Task: estimate the HSE06 result for Mn3S4 (space group Fd-3m) (remark: not the ground state).
Answer: largest spin moment on one atom 4.383 μB

Q: What does r²SCAN give for LiNiPtO4 (space group Pmc21)?
A: The largest spin moment on one atom is 1.450 μB.

Task: estimate the PBE0 result for inverse Heusler Mn2CoAl (biaxially strained by +1.6% in the (001) plane) (remark: doubtful).
Answer: largest spin moment on one atom 3.757 μB

Task: estimate the PBE+U result for Sr2MnS3O9 (space group P-1).
Answer: largest spin moment on one atom 4.630 μB